Pb$_3$BiNiNb$_3$O$_{13}$ (Cc) was studied in r2SCAN meta-GGA, where its theoretical density equals 7.71 g/cm3, its formation energy with respect to competing phases equals 24 meV/atom and its atomization energy per atom equals 5.53 eV/atom.
Mg3N2 (P63/mmc) was studied in r2SCAN meta-GGA, where its theoretical density equals 2.68 g/cm3, its formation energy with respect to competing phases equals 67 meV/atom and its atomization energy per atom equals 3.80 eV/atom. Measurements on Mg3N2 (Ia-3) find a cohesive energy of 439.58 kcal/mol (0 K). Measurements on Mg3N2 (body-centred cubic, Ia-3) find a density of 2.71 g/cm³.
Within r2SCAN+rVV10, PbGe$_2$Te$_3$ (P3m1) is found to have a theoretical density of 6.94 g/cm3, a formation energy with respect to competing phases of 45 meV/atom and an atomization energy per atom of 3.29 eV/atom.
Si$_4$B$_{12}$O$_{13}$ (P-3m1) was studied in r2SCAN meta-GGA, where its theoretical density equals 2.15 g/cm3, its formation energy with respect to competing phases equals 161 meV/atom and its atomization energy per atom equals 6.32 eV/atom.
Zr$_3$GeO$_8$ (I-42m) was studied in r2SCAN meta-GGA, where its theoretical density equals 5.97 g/cm3, its formation energy with respect to competing phases equals 2 meV/atom and its atomization energy per atom equals 6.91 eV/atom.
Within r2SCAN+rVV10, InIr$_2$S$_4$ (Fd-3m) is found to have a theoretical density of 7.53 g/cm3, a formation energy with respect to competing phases of 96 meV/atom, an atomization energy per atom of 4.76 eV/atom and a Fermi-level density of states of 0.29 per eV per atom.
Within r2SCAN+rVV10, KMgHF$_2$ (P2/m) is found to have a theoretical density of 2.73 g/cm3, a formation energy with respect to competing phases of 14 meV/atom and an atomization energy per atom of 3.90 eV/atom.
Within r2SCAN+rVV10, AgSbTe$_3$ (R-3m) is found to have a theoretical density of 7.21 g/cm3, a formation energy with respect to competing phases of 69 meV/atom, an atomization energy per atom of 2.72 eV/atom and a Fermi-level density of states of 0.58 per eV per atom.
Within r2SCAN meta-GGA, Sr$_2$CaAlO$_4$F (Fmmm) is found to have a theoretical density of 4.48 g/cm3, a formation energy with respect to competing phases of 15 meV/atom and an atomization energy per atom of 5.77 eV/atom.
Li4CuZnGe2 (P-4m2) was studied in r2SCAN+rVV10, where its theoretical density equals 4.69 g/cm3, its formation energy with respect to competing phases equals -7 meV/atom, its atomization energy per atom equals 2.91 eV/atom and its Fermi-level density of states equals 0.19 per eV per atom.
Within r2SCAN meta-GGA, Ga$_2$Al$_5$ (R-3m) is found to have a theoretical density of 3.99 g/cm3, a formation energy with respect to competing phases of 52 meV/atom, an atomization energy per atom of 3.33 eV/atom and a Fermi-level density of states of 0.39 per eV per atom.
Within r2SCAN+U, Co$_2$FeAu$_3$O$_6$ (C2/m) is found to have a theoretical density of 10.39 g/cm3 and a formation energy with respect to competing phases of 20 meV/atom.
Cs$_2$Er$_2$WO$_4$(AsO$_4$)$_2$ (P2$_1$2$_1$2$_1$) was studied in PBE0, where its theoretical density equals 5.40 g/cm3 and its formation energy with respect to competing phases equals 1 meV/atom.
Within r2SCAN+rVV10, CsGa3Sb4 (C222) is found to have a theoretical density of 5.30 g/cm3, a formation energy with respect to competing phases of 35 meV/atom and an atomization energy per atom of 2.92 eV/atom.
Within r2SCAN meta-GGA, MgAu4Zn3 (P4/mmm) is found to have a theoretical density of 13.04 g/cm3, a formation energy with respect to competing phases of 7 meV/atom and a Fermi-level density of states of 0.22 per eV per atom.
Cs$_2$HgCl$_4$ (P2$_1$2$_1$2) was studied in r2SCAN+rVV10, where its theoretical density equals 4.04 g/cm3, its formation energy with respect to competing phases equals 46 meV/atom and its atomization energy per atom equals 2.78 eV/atom.
Nb$_2$V$_4$O$_9$ (P-3c1) was studied in r2SCAN+U, where its theoretical density equals 5.40 g/cm3 and its formation energy with respect to competing phases equals 31 meV/atom.
Within r2SCAN+rVV10, AgCuHgSiTe$_4$ (I-4) is found to have a theoretical density of 6.47 g/cm3, a formation energy with respect to competing phases of 6 meV/atom and an atomization energy per atom of 2.98 eV/atom.
GeSi3 (R-3m) was studied in r2SCAN meta-GGA, where its theoretical density equals 3.14 g/cm3, its formation energy with respect to competing phases equals 7 meV/atom and its atomization energy per atom equals 4.46 eV/atom.
Ba$_3$Ga$_2$N$_4$ (Pnna) was studied in r2SCAN meta-GGA, where its theoretical density equals 6.14 g/cm3, its formation energy with respect to competing phases equals -21 meV/atom and its atomization energy per atom equals 4.14 eV/atom. As measured, it has a density of 6.148 g/cm³ (orthorhombic, calculated from X-ray cell).
Within r2SCAN meta-GGA, LiNbZn$_6$ (Fm-3m) is found to have a theoretical density of 6.86 g/cm3, an atomization energy per atom of 2.25 eV/atom and a Fermi-level density of states of 0.411 per eV per atom.
InSbSe (Pm) was studied in r2SCAN+rVV10, where its theoretical density equals 5.23 g/cm3, its formation energy with respect to competing phases equals 29 meV/atom and its atomization energy per atom equals 3.12 eV/atom.
Within r2SCAN meta-GGA, BaMgPt2O6 (Cmcm) is found to have a theoretical density of 7.15 g/cm3, a formation energy with respect to competing phases of -25 meV/atom and an atomization energy per atom of 4.91 eV/atom.
half-Heusler LuNiBi (F-43m) was studied in r2SCAN meta-GGA, where its theoretical density equals 11.44 g/cm3, its formation energy with respect to competing phases equals -71 meV/atom and its atomization energy per atom equals 4.42 eV/atom.
Within r2SCAN+rVV10, Cd$_4$SiAs$_4$ (P2$_1$) (no spin) is found to have a theoretical density of 5.88 g/cm3 and an atomization energy per atom of 2.62 eV/atom.
Sr$_3$Ag$_8$TiNb$_3$O$_{13}$ (P-1) was studied in r2SCAN+rVV10, where its theoretical density equals 6.82 g/cm3, its formation energy with respect to competing phases equals 49 meV/atom, its atomization energy per atom equals 5.59 eV/atom and its Fermi-level density of states equals 0.09 per eV per atom.
Within r2SCAN+rVV10, SrBi$_2$O$_6$ (P-31m) is found to have a theoretical density of 7.03 g/cm3, a formation energy with respect to competing phases of 34 meV/atom and an atomization energy per atom of 4.23 eV/atom.
BiMgCdAlTe$_2$ (P3m1) was studied in r2SCAN+rVV10, where its theoretical density equals 5.23 g/cm3.
GaAl4 (I4/m) was studied in r2SCAN meta-GGA, where its theoretical density equals 3.66 g/cm3, its formation energy with respect to competing phases equals 45 meV/atom, its atomization energy per atom equals 3.40 eV/atom and its Fermi-level density of states equals 0.36 per eV per atom.
CaGeSBr (P-3m1) was studied in r2SCAN+rVV10, where its theoretical density equals 3.46 g/cm3, its formation energy with respect to competing phases equals 23 meV/atom and its atomization energy per atom equals 4.25 eV/atom.
VB$_2$O$_4$ (C2/c) was studied in r2SCAN meta-GGA, where its theoretical density equals 4.08 g/cm3, its formation energy with respect to competing phases equals 18 meV/atom and its atomization energy per atom equals 6.56 eV/atom.
Ba$_4$SrO$_4$ (I4mm) was studied in r2SCAN meta-GGA, where its theoretical density equals 5.55 g/cm3, its formation energy with respect to competing phases equals 99 meV/atom, its atomization energy per atom equals 4.78 eV/atom and its Fermi-level density of states equals 0.30 per eV per atom.